First-principles data

With DFT (PBEsol), we obtain for Ni5PdGe3 (Amm2) an energy of formation of -0.4 eV per atom.

With optB88-vdW, we obtain for MoPtTi (Cmmm) (remark: doubtful: it includes the strain energy of another functional's geometry) an energy of formation of -0.5 eV per atom.

With HSE06 hybrid DFT, we obtain for YScS (P4/nmm) (remark: doubtful: it includes the strain energy of another functional's geometry) an energy of formation of -1.2 eV per atom.

With r2SCAN meta-GGA, we obtain for NaLaTi2O6 (P4/mmm) an energy of formation of -3.4 eV per atom.

Calculations on GdYO₄ (Cm) with HSE06 hybrid DFT (remark: doubtful: it includes the strain energy of another functional's geometry) yield an energy of formation of -3.1 eV per atom.

With HSE06 hybrid DFT, we obtain for Hf₃Au₃Zn₃Al₂Ga (P-1) an energy of formation of -0.4 eV per atom.

Calculations on VTiSe₃Te (Cm) with r²SCAN+D3(BJ) yield an energy of formation of -1.0 eV per atom.

With r2SCAN meta-GGA, we obtain for TiW₂Ga₃ (Cmmm) an energy of formation of 0.0 eV per atom.

With rVV10, we obtain for Ni₂CoCuIn₈ (P422) (remark: doubtful: it includes the strain energy of another functional's geometry) an energy of formation of 0.0 eV per atom.

With WC, we obtain for Na₂PbSiSe₄ (I-42m) an energy of formation of -0.6 eV per atom.

Calculations on ordered PbSe₀.₅S₁.₅ (Pmc2₁) with HSE06 hybrid DFT (remark: doubtful: it includes the strain energy of another functional's geometry) yield an energy of formation of -0.3 eV per atom.

Calculations on Ag₃Cu (Pmmn) with DFT (PBEsol) yield an energy of formation of 0.1 eV per atom.

Calculations on SrSc2HfO6 (P4/mmm) with DFT (PBEsol) yield an energy of formation of -2.9 eV per atom.

With HSE06+D3(BJ), we obtain for HfTiPtS₆ (P3m1) (remark: doubtful: it includes the strain energy of another functional's geometry) an energy of formation of -1.3 eV per atom.

With DFT-LDA, we obtain for CaLaPd2As2 (P-3m1) (remark: doubtful: it includes the strain energy of another functional's geometry) an energy of formation of -1.1 eV per atom.

With r2SCAN meta-GGA, we obtain for ScFeGe (I4/mmm) (spins ferromagnetic) (remark: doubtful: it relaxed to a cell whose proportions differ from the given one's by over 8%) an energy of formation of -0.6 eV per atom.